First-principles data

Task: estimate the PBEsol + non-self-consistent spin-orbit coupling on rescaled r2SCAN geometries result for a freestanding (111) thin film (t = 4.03 nm) of cubic Ag (elemental silver) in Fm-3m (at 300 K, for charge transport in the [1-21] direction in a slab of 17 atomic planes) (remark: not checked against measurements).
Answer: width-normalised Sharvin conductance G_Sh/W 43.7 G₀/nm, conductance per unit cross-section in the ballistic limit 0.850 ×10¹⁵ S/m², area-normalized ballistic conductance relative to bulk 0.960 and conductivity ratio σ/σ_bulk assuming equal, constant relaxation times 0.934